Simulation summary

At the MACE-MPA-0 (machine-learned potential) level, HfZrO₄ in No. 115 (-1% biaxial strain in the (001) plane) (remark: without LO-TO splitting) shows a highest zone-center phonon frequency of 651 cm⁻¹.
According to RPBE, BeZnSeTe in P3m1 has a volume of 24.1 Å³ per atom.
At the r2SCAN level, CoP₃ in No. 204 (remark: doubtful) shows a density of states within about 0.4 eV of the Fermi level of 0.036 states/eV per atom.
At the PBEsol level, Pb2SSe in R-3m shows a lattice constant a of 4.244 Å, a lattice constant c of 20.79 Å, a density of 8.073 g/cm³ and a mean distance to the nearest neighbour of 2.982 Å.
According to PBE, V11CoB8 in P2/m has a net magnetic moment of 0.10 μB per atom.
At the PBE level, Sc4AlN5 in R-3m (-1.2% biaxial strain in the (0001) plane) shows a volume of 10.7 Å³ per atom.
According to r2SCAN, Cd₂PdIn in No. 216 (remark: doubtful) has a mean distance to the nearest neighbour of 2.925 Å.
According to PBE, Fe2CoNi in P4/mmm (-1.5% uniaxial strain along [100]) has a net magnetic moment of 1.76 μB per atom.